1. α-cristobalite SiO2(101) with 4.9 single silanols per nm², band of the Si-O stretch of O bonded to Hf and Si (mixed with the Hf-O stretch of O bonded to Hf and Si; one mode per cell) at the reacting site before the step O-HfCl3* + H2Se → O-HfCl2(SeH)* + HCl (earlier: HfCl4 binds at O-H and loses Cl as HCl), 1.6 nm² cell: HSE06-D3(BJ) mean bond distance of the stretching bonds 1.617 Å